PBE0-D3(BJ)//ωB97X-D3(BJ) run on gas-phase dissociative ionization e⁻ + V(NMe2)3 → V(NMe2)2⁺ + NMe2 + 2 e⁻ (remark: not checked against measurements) finished: thermochemical threshold at 0 K = 8.97 eV
B2GP-PLYP-D3(BJ)//ωB97X-D3(BJ) run on dissociative ionization of gas-phase SiCl3Br by electron impact to give SiCl3⁺ + Br + 2e⁻ (remark: not checked against measurements) finished: thermochemical threshold at 0 K = 11.70 eV
PBE0-D3(BJ)//ωB97X-D3(BJ) run on electron-attachment-induced cleavage of vapor-phase CH3OO into neutral OCH3 and the atomic oxygen anion, parent molecule: methylperoxyl radical (remark: not checked against measurements) finished: thermochemical threshold at 0 K = 1.23 eV
B2GP-PLYP-D3(BJ)//ωB97X-D3(BJ) run on the gas-phase dissociative ionization e⁻ + WF5Cl → WF5 + Cl⁺ + 2 e⁻ (remark: not checked against measurements) finished: thermochemical threshold at 0 K = 16.21 eV
PBE0-D3(BJ)//ωB97X-D3(BJ) run on gas-phase dissociative electron attachment e⁻ + MoCp2F → MoCp2 + F⁻ (remark: not checked against measurements) finished: thermochemical threshold at 0 K = 1.13 eV
ωB97M-V//ωB97X-D3(BJ) run on gas-phase dissociative ionization e⁻ + SeMe(SMe) → Se(SMe)⁺ + CH3 + 2 e⁻ (remark: not checked against measurements) finished: thermochemical threshold at 0 K = 10.80 eV
r²SCAN-D4//ωB97X-D3(BJ) run on gas-phase dissociative ionization e⁻ + CH3CF2 → CH2=CF2 + H⁺ + 2 e⁻, parent molecule: 1,1-difluoroethyl radical (remark: not checked against measurements) finished: thermochemical threshold at 0 K = 15.45 eV
CCSD(T)//ωB97X-D3(BJ) run on ion-pair production in the gas phase (e + SFCl → SF⁺ + Cl⁻ + e) (remark: not checked against measurements) finished: thermochemical threshold at 0 K = 9.33 eV
ωB97M-V//ωB97X-D3(BJ) run on the gas-phase dissociative ionization e⁻ + IrOBr3 → IrOBr2 + Br⁺ + 2 e⁻ (remark: not checked against measurements) finished: thermochemical threshold at 0 K = 13.29 eV
CCSD(T)//ωB97X-D3(BJ) run on dissociative ionization of gas-phase Ti(O)H by electron impact to give TiH⁺ + O + 2e⁻ (remark: not checked against measurements; some of this molecule's thresholds have a large triples correction) finished: thermochemical threshold at 0 K = 13.82 eV
PBE0-D3(BJ)//ωB97X-D3(BJ) run on gas-phase dissociative ionization e⁻ + Zn(EtCp)2 → Zn(EtCp) + EtCp⁺ + 2 e⁻ (remark: not checked against measurements; a ground state's spin is unsure) finished: thermochemical threshold at 0 K = 10.29 eV
r²SCAN-D4//ωB97X-D3(BJ) run on gas-phase ion-pair formation e⁻ + MeSO3H → CH3SO3⁺ (rearranged) + H⁻ + e⁻, parent molecule: methanesulfonic acid (remark: not checked against measurements) finished: thermochemical threshold at 0 K = 12.34 eV
PBE0-D3(BJ)//ωB97X-D3(BJ) run on gas-phase dissociative electron attachment e⁻ + TaCl2(OMe) → TaCl(OMe)⁻ + Cl (remark: not checked against measurements; a ground state's spin is unsure) finished: thermochemical threshold at 0 K = 3.92 eV
PBE0-D3(BJ)//ωB97X-D3(BJ) run on the gas-phase ion-pair formation e⁻ + CHFBr2 → CFBr2⁺ + H⁻ + e⁻ (remark: not checked against measurements) finished: thermochemical threshold at 0 K = 11.37 eV
PBE0-D3(BJ)//ωB97X-D3(BJ) run on gas-phase dissociative ionization e⁻ + NiF(acac) → NiF + acac⁺ (rearranged) + 2 e⁻, acac: acetylacetonato (remark: not checked against measurements) finished: thermochemical threshold at 0 K = 12.72 eV
ωB97M-V//ωB97X-D3(BJ) run on the gas-phase dissociative electron attachment e⁻ + SiH2Me2 → SiH2Me⁻ + CH3 (remark: not checked against measurements) finished: thermochemical threshold at 0 K = 2.72 eV
r²SCAN-D4//ωB97X-D3(BJ) run on gas-phase dissociative ionization e⁻ + AlMe2(CH2tBu) → AlMe2⁺ + CH2tBu + 2 e⁻ (remark: not checked against measurements) finished: thermochemical threshold at 0 K = 9.34 eV
ωB97M-V//ωB97X-D3(BJ) run on reaction Ru(C2H4)(CO)2(g) + e⁻ → Ru(C2H4)(CO)⁻(g) + CO⁺(g) + e⁻ (remark: not checked against measurements) finished: thermochemical threshold at 0 K = 14.83 eV
ωB97M-V//ωB97X-D3(BJ) run on gas-phase ion-pair production with cation rearrangement (e⁻ + RuH2Cl2 → RuH2Cl⁺ + Cl⁻ + e⁻) (remark: not checked against measurements; a ground state's spin is unsure) finished: thermochemical threshold at 0 K = 8.27 eV
ωB97M-V//ωB97X-D3(BJ) run on H-loss channel forming AlHF⁻ in DEA to gaseous AlH2F (remark: not checked against measurements) finished: thermochemical threshold at 0 K = 2.26 eV
r²SCAN-D4//ωB97X-D3(BJ) run on gas-phase ion-pair formation e⁻ + ZnHMe → ZnMe⁺ + H⁻ + e⁻ (remark: not checked against measurements) finished: thermochemical threshold at 0 K = 10.07 eV
ωB97M-V//ωB97X-D3(BJ) run on the gas-phase dissociative ionization e⁻ + WF4(NH2) → WF4 + NH2⁺ + 2 e⁻ (remark: not checked against measurements) finished: thermochemical threshold at 0 K = 14.66 eV
r²SCAN-D4//ωB97X-D3(BJ) run on dissociative electron ionisation of an isolated SbCl2(NCO) molecule giving neutral SbCl(NCO), Cl⁺ and 2 outgoing electrons (remark: not checked against measurements) finished: thermochemical threshold at 0 K = 16.43 eV
PBE0-D3(BJ)//ωB97X-D3(BJ) run on dissociative electron ionisation of an isolated RuI4 molecule giving neutral RuI3, I⁺ and 2 outgoing electrons (remark: not checked against measurements; includes a large, rough spin-orbit shift) finished: thermochemical threshold at 0 K = 12.11 eV